Computed values

Formula	Space group	Case	Method	Remark	ΔEf [eV]
hcp ruthenium	-	neutral interstitial carbon, supercell size: 36 atoms, reference: pure elements	DFT-PBEsol	-	1.73
Y3Pd4	R-3	neutral Pd vacancy (site 1 of 3), 28-atom cell, Pd-rich	DFT-r2SCAN	-	1.60
Bi2MnTe4	R-3m, rhombohedral	neutral bismuth on the tellurium site (next to 3 Bi), supercell size: 28 atoms, reference: pure elements	PBE+D3(BJ)	-	0.49
ordered Ga1.5Al0.5O3	Cm, monoclinic	neutral vacancy on the gallium sublattice (site 2 of 3), supercell size: 40 atoms, reference: pure elements	DFT-r2SCAN	doubtful: it includes the strain energy of another functional's geometry	9.71
Al3Pt2	P-3m1, trigonal	neutral vacancy on the platinum sublattice, 30-atom supercell, Al-rich conditions	DFT-PBEsol	-	0.69
ThRu2Ge2	I4/mmm	neutral Ru vacancy, 25-atom cell, from the pure elements	DFT-PBEsol	-	1.40
anti-Ruddlesden-Popper Ca4Sb2O	-	neutral vacancy on the calcium sublattice (10-fold site), supercell size: 35 atoms, reference: pure elements	vdW-DF	-	3.78
4H-silicon carbide	-	neutral carbon on the silicon site (site 2 of 2), 32-atom supercell, C-rich conditions	PBE+D3(BJ)	-	3.27
InMn2LiTe4	I-42m, tetragonal	neutral vacancy on the manganese sublattice, supercell size: 32 atoms, reference: pure elements	DFT-r2SCAN	-	2.72
AlInCu2O4	P2/m, monoclinic	neutral indium on the aluminum site, supercell size: 32 atoms, reference: pure elements	PET-OMAD-S (machine-learned potential)	-	3.73
Li6SbBi	R-3m, rhombohedral	neutral vacancy on the antimony sublattice, 32-atom supercell under -0.5% (0001) biaxial strain ({111} of the parent cubic lattice), pure-element chemical potentials	PET-OMat-S (machine-learned potential)	-	3.20
Pb4S2SeTe	R3m, rhombohedral	neutral sulfur on the selenium site, referenced to the elemental phases, 32 atoms per supercell, biaxial ε∥ = -2% in (0001)	DFT-PBE	-	0.03